When interstitial H in amorphous In-Ga-Zn oxide (In:Ga:Zn = 1:4:1) (174-atom sample no. 5) is calculated with HSE06 + transition-state theory with r2SCAN prefactors (remark: a learned potential made the glass; the activation energy is too high, to judge by measurements), the log10 diffusion coefficient (cm²/s) of the defect with charge +1 at T = 100 °C is -21.7, the log10 diffusion coefficient (cm²/s) of the defect with charge +1 at T = 200 °C is -17.2, the log10 diffusion coefficient (cm²/s) of the defect with charge +1 at T = 300 °C is -14.3 and the log10 diffusion coefficient (cm²/s) of the defect with charge +1 at T = 400 °C is -12.3.

When the removal of one surface atom as GeO(g) on O adsorbed on clean Ge(100)-p(2×2) with tilted dimers, 0.8 atoms/nm² (1.28 nm² cell) is calculated with RPBE//r2SCAN+rVV10 (remark: not checked against measurements; a rebuilt layer, which a real surface needn't reach; an upper bound), the energy of removal at the most favourable site found, using surface ligands where any are needed is 2.11 eV.

We ran r2SCAN+rVV10 on wurtzite Al0.75Sc0.25N with Mg on 2.08% of the cation sites and Si on 2.08% of the cation sites (stress-free, one quasi-random Al34Sc12SiMgN48 cell) and found that its mean Born effective charge of Al, ⊥ c is 2.61 e, its mean Born dynamical charge of Al along [0001] or [001] (c axis) is 2.73 e, its mean Born effective charge of Sc, ⊥ c is 2.97 e, its mean Born dynamical charge of Sc along [0001] or [001] (c axis) is 3.25 e, its mean Born effective charge of Mg, ⊥ c is 1.89 e and its mean Born dynamical charge of Mg along [0001] or [001] (c axis) is 1.91 e.

We ran ωB97M-V//ωB97X-D3(BJ) on the gas-phase ion-pair dissociation e⁻ + MoOS2 → MoOS⁺ + S⁻ + e⁻ (remark: not checked against measurements) and found that its 0 K thermochemical limit for the reaction is 10.18 eV.

We ran rev-vdW-DF2 on H adatom on Ir(111) precovered with 5.0 P atoms per nm² (1.61 nm² cell) and found that its net charge of the adsorbed species by Bader analysis is -0.07 e, its adsorption-induced work function shift Δφ is 0.01 eV and its highest harmonic wavenumber of the adsorbate is 2111 1/cm.

We ran HSE06 on r2SCAN geometries on an O atom (bonded to 4 Ga at 1.90 to 2.11 Å) in a-Ga2O3 (defect-free, quenched sample 1) (remark: such values missed their lab check; a learned potential made the glass) and found that its nuclear quadrupole coupling constant C_Q of ¹⁷O is 1.90 MHz.

We ran ωB97M-V//ωB97X-D3(BJ) on the gas-phase reaction IrI(CO)⁻ → Ir(CO)⁻ + I (remark: not checked against measurements; unsure, as CCSD(T) disagrees) and found that its dissociation energy at 0 K is 4.66 eV.

We ran transition-state theory on optB88-vdW//r2SCAN+rVV10 (no better than guessing on published processes) on the initial uptake of HfCl4 after the inhibitor acetic acid (100 Pa; a layer with a one-molecule gap in each cell wherever it stays) on bare Cu(111) versus β-Si3N4(0001) with 6.0 OH and 6.0 NH per nm² (precursor at 10 Pa) (remark: r2SCAN+rVV10 missed its lab check on sticking probabilities; first steps on ideal surfaces, not a film's selectivity; the limits are for a further step that takes 1 s or no time; the slab has a lower form; this approach missed its lab check on selectivity; uptake on Cu(111) is rough; uptake on hydroxylated Si3N4 may be too low) and found that its lower-bound log₁₀ uptake-rate ratio, Cu(111)/hydroxylated Si3N4, at 150 °C is 0.0, its lower-bound log₁₀ uptake-rate ratio, Cu(111)/hydroxylated Si3N4, at 250 °C is 0.0, its lower-bound log₁₀ uptake-rate ratio, Cu(111)/hydroxylated Si3N4, at 350 °C is 2.6, its upper limit of log10 of the uptake rate on Cu(111) over that on hydroxylated Si3N4 at 150 °C is 6.5, its upper limit of log10 of the uptake rate on Cu(111) over that on hydroxylated Si3N4 at 250 °C is 6.2 and its upper limit of log10 of the uptake rate on Cu(111) over that on hydroxylated Si3N4 at 350 °C is 6.0.

When an O atom (bonded to 1 H at 0.97 Å, 1 Ti at 2.06 Å and 1 Zr at 2.12 Å; bonded to the added H; 1.9 Å into the monoclinic ZrO2(010) from the electrode's outer plane) at interstitial H (2.0 Å into the monoclinic ZrO2(010) from the electrode's outer plane) in a stack of TiN(001)/m-ZrO2(010)/TiN(001) stack with 5.5 extra O atoms per nm² is calculated with LAK ΔSCF on r2SCAN geometries (remark: atoms' shifts narrowly missed their lab check; one small model of the interface; the oxide's binding energies are probably too high), the O 1s BE (vs. EF, calibrated to one measured line) is 531.87 eV.

We ran r²SCAN on a V_Zr center in AlZr3 [Pm-3m] (remark: this method missed its lab check on diffusion in compounds) and found that its migration barrier is 1.06 eV and its activation energy for diffusion (formation + migration), stoichiometric crystal at 300 °C is 3.21 eV.

When an O atom (of a hydroxyl; neighbours Zn at 1.99 Å (which has 4 O), Zn at 2.04 Å (5 O), Zn at 2.14 Å (5 O); H at 0.984 Å; 0.98 Å from the defect) at interstitial H (charge +1; as a hydroxyl; nearest metals Zn at 2.3 Å, Zn at 2.4 Å, Zn at 2.4 Å, Zn at 2.6 Å and Zn at 2.7 Å) in amorphous 1:1:4 indium-gallium-zinc oxide is calculated with r2SCAN ΔSCF (remark: a learned potential made the glass; includes a lasting rearrangement of the glass; without the cell's charged background, about 0.2 eV higher per unit of positive charge), the XPS chemical shift ΔEb of the O 1s level relative to its mean in the defect-free film is 1.25 eV.

When gaseous Ni(OAc)2 (name: bis(acetato)nickel) is calculated with r2SCAN-D4//ωB97X-D3(BJ) (remark: the singlet is spin-contaminated, so the true gap may differ much; a ground state's spin is unsure), the ΔE_elec(singlet − triplet) is -0.06 eV.

We ran transition-state theory on rev-vdW-DF2//r2SCAN+rVV10 on the reaction MoO2Cl2 → MoOCl2* + O* at a full inhibitor layer of ethanol (bound by EtOH → C2H5O* + H*; 5.1 per nm²) on bare C54-TiSi2(001) (1.57 nm² cell, gas at 10 Pa) (remark: not checked against measurements; from a constrained structure, not a true saddle; the inhibitors move aside, over an unknown barrier; the product can fall back, so it assumes a further step that takes 1 s; the slab has a lower form; the top may be a constrained point on the way into the layer; with estimated vibrations) and found that its lg(r_net / s⁻¹) per site, competing pathways excluded, T = 250 °C is -1.3, its lg(r_net / s⁻¹) per site, competing pathways excluded, T = 400 °C is -2.9 and its lg(r_net / s⁻¹) per site, competing pathways excluded, T = 550 °C is -4.9.

We ran HSE06-D3//r2SCAN+rVV10 on aniline adsorbed on hydroxylated monoclinic HfO2(001), with 7.6 bridging OH per nm² (coverage 0.95 per nm², intact) (remark: not checked against measurements) and found that its ΔE_ads (negative means binding) is -1.35 eV.

When gaseous Y(SMe)3⁻ (doublet, anion of: tris(methanethiolato)yttrium) is calculated with ωB97X-D3(BJ), the ZPE correction is 3.159 eV.

We ran LAK + Landauer transport on S at the Σ5 (210)[001] symmetric tilt grain boundary in fcc Rh (interstitial, 6.19 solute atoms per nm²) (remark: the same calculation in r2SCAN missed its lab check on pure metals' clean boundaries; the solute changed the boundary's structure; may not be converged) and found that its increase in resistance-area product over the clean boundary is 0.559 fΩ m², its area-specific resistance is 0.861 fΩ m², its mean probability of electron backscattering at the interface is 67.2 % and its Landauer G/A is 0.7801 ×10¹⁵ S/m².

We ran transition-state theory on HSE06-D3(BJ)//r2SCAN+rVV10 on the ligand transfer F* + HCl → Cl* + HF, which hands Cl to the added Al atom (originally bonded to 5 F) on α-AlF3(01-12) with one added AlF3 unit (1.92 nm² cell) (remark: r2SCAN+rVV10 missed its lab check on barriers; a higher saddle may lie on the way; the barrier may be largely the molecule's release from another site) and found that its log10 of the gas-surface reaction rate per open site in s⁻¹ at 1 Torr and 250 °C, gas phase as the initial state is -3.2, its log10 of the gas-surface reaction rate per open site in s⁻¹ at 1 Torr and 350 °C, gas phase as the initial state is -2.2, its log10 of the rate coefficient in s⁻¹ for crossing the activation barrier from the adsorbed state, 150 °C is -4.8, its log10 of the rate coefficient in s⁻¹ for crossing the activation barrier from the adsorbed state, 250 °C is -1.3 and its log10 of the rate coefficient in s⁻¹ for crossing the activation barrier from the adsorbed state, 350 °C is 1.1.

We ran ωB97M(2)//PBE0-D3(BJ) on the gas-phase reaction AlF3(NHMe2) → AlF3 + HNMe2 (remark: this method missed its lab check) and found that its BDE at 298 K is 188.0 kJ mol⁻¹.

We ran r²SCAN on an In atom (with a share of the trapped electrons; neighbours O at 2.10, 2.13 and 2.27 Å; nearest metal In at 2.98 Å; 2.0 Å from the defect) at an O vacancy holding one H (charge -1; as H on metal; the missing O was bonded to 4 In; nearest metals In at 1.9 Å, In at 2.0 Å, In at 2.3 Å, In at 2.3 Å and Ga at 3.5 Å) in amorphous 3:1:2 indium-gallium-zinc oxide (remark: such values missed their lab check, which had only other elements; a learned potential made the glass; metals trap two of the electrons, and in HSE06 such forms are almost never as stable as charge +1; the sign means little, as η is near 1) and found that its ¹¹⁵In NQCC (C_Q) is -260 MHz and its asymmetry parameter η of the electric field gradient tensor is 0.98.

When wurtzite ZnO with 25% Li and 25% Ga on the cation sublattice (stress-free, one quasi-random Zn24Li12Ga12O48 cell) is calculated with LDA (remark: the same calculation in r2SCAN+rVV10 missed its lab check), the high-frequency relative permittivity ε∞ perpendicular to c is 4.27 and the ε∞ (E ∥ c) is 4.36.

When a Fe_i center in 3C-silicon carbide [F-43m] (charge +2) is calculated with GGA-PBEsol, the Fe–Si distance to the 4 nearest Si neighbors is 2.09 Å, the radial force constant kr between Fe and each of its 4 nearest Si neighbours is 14.2 eV/Å², the Fe–C distance to the 6 nearest C neighbors is 2.15 Å and the radial force constant kr between Fe and each of its 6 nearest C neighbours is 4.6 eV/Å².

When the reaction O-Ta(NtBu)(NEt2)2* + H2O → O-Ta(NtBu)(NEt2)(OH)* + HNEt2 (co-reactant's ligand exchange; following O-H* + Ta(NtBu)(NEt2)3 → O-Ta(NtBu)(NEt2)2* + HNEt2; the grafted Ta is bonded to two O of the surface) on amorphous InGaZnO4 with 6.9 OH per nm² (1.16 nm² cell) is calculated with r2SCAN+rVV10 (remark: one patch of a glass that a learned potential made; the reference surface relaxed to a lower form), the TS distance between the H and N atoms that become bonded is 1.37 Å, the TS distance between the Ta and O atoms that become bonded is 2.33 Å, the R(O-H) in the transition-state geometry, bond broken is 1.17 Å, the R(Ta-N) in the transition-state geometry, bond broken is 2.18 Å and the lower-bound estimate of the transition structure's imaginary frequency is 842 1/cm.

We ran ωB97M-V//ωB97X-D3(BJ) on gaseous TaCl3Br⁻ (triplet, anion of: bromotrichlorotantalum) (remark: the singlet is spin-contaminated, so the true gap may differ much; a ground state's spin is unsure) and found that its ΔE_elec(singlet − triplet) is 0.13 eV.

We ran r2SCAN+rVV10 on wurtzite GaN with 2.08% Li and 4.17% Zr on the cation sublattice (stress-free, one quasi-random Ga45Zr2LiN48 cell) (remark: not checked against measurements) and found that its static dielectric constant perpendicular to c at fixed strain is 9.93 and its static dielectric constant along c at fixed strain is 11.26.